DFT results

single GeS sheet adopting the SnS crystal structure, at +2% strain along the zigzag axis with the other axis held, in a form with the polar displacement turned along the zigzag axis, on the polar form's lattice / r2SCAN+rVV10 (remark: not checked against measurements) / ΔE vs. the polar structure 804.14 meV per 4-atom cell
single SnTe sheet adopting the SnS crystal structure, in a form with no polar shift, on the polar form's lattice / r2SCAN+rVV10 (remark: not checked against measurements) / ΔE vs. the polar structure 15.22 meV per 4-atom cell
an SnS-type monolayer of SnS, at +4% biaxial strain, in a form with no polar shift, on the polar form's lattice / r2SCAN meta-GGA (remark: not checked against measurements) / ΔE vs. the polar structure 394.65 meV per 4-atom cell
single SnSe sheet adopting the SnS crystal structure, at +4% strain along the armchair axis with the other axis held, in a form with no polar shift, on the polar form's lattice / DFT (PBEsol) (remark: not checked against measurements) / ΔE vs. the polar structure 16.97 meV per 4-atom cell
single GeSe sheet adopting the SnS crystal structure, at -2% strain along the zigzag axis with the other axis held, in a form with the polar displacement turned along the zigzag axis, on the polar form's lattice / r2SCAN+rVV10 (remark: not checked against measurements; the gap closes away from the polar form, so it's sensitive to the k-mesh) / ΔE vs. the polar structure 557.68 meV per 4-atom cell